Calculations on BiCaO2U (space group I4mm, #107) with r²SCAN yield a total magnetic moment per atom of 0.4 μ_B/atom.
Calculations on BaMnS2 (space group Cmcm) with r2SCAN+rVV10 yield a total magnetic moment per atom of 0.0 μ_B/atom.
Calculations on As2O6Pd (space group P-31m, #162) with r²SCAN yield a total magnetic moment per atom of 0.0 μ_B/atom.
Calculations on Cs2CrNp2S6 (space group C2/m) with r2SCAN+rVV10 yield a total magnetic moment per atom of 0.9 μ_B/atom.
With r²SCAN, we obtain for CrFe3W2 (space group R-3m, #166) a total magnetic moment per atom of 0.0 μ_B/atom.
Calculations on CsO4RbTc (space group P21/m, #11) with r²SCAN yield a total magnetic moment per atom of 0.0 μ_B/atom.
With r²SCAN, we obtain for NiS8V4 (space group P63/mmc, #194) a total magnetic moment per atom of 0.0 μ_B/atom.
Calculations on CoC4O4·4H2O (space group C2/c) with r2SCAN+U+rVV10 yield a total magnetic moment per atom of 0.0 μ_B/atom.